Compound	Symmetry	System	Method	Relative contribution of four-phonon processes to the scattering of heat-carrying modes at 300 K, from the Boltzmann transport equation with HSE06 [%]	Cutoff MFP giving half of the total lattice thermal conductivity at 300 K by the BTE with the HSE06 hybrid functional [nm]
GeVO4	I41md, #109	temperature: 300	HSE06	5.5	50.7
T′-La2CuO4	I4/mmm	temperature: 300	HSE06	6.1	15.7
CuCrO2	R-3m	temperature: 300	HSE06	9.6	222.1
InC3Te	R-3m, #166	temperature: 300	HSE06+D3	6.0	136.6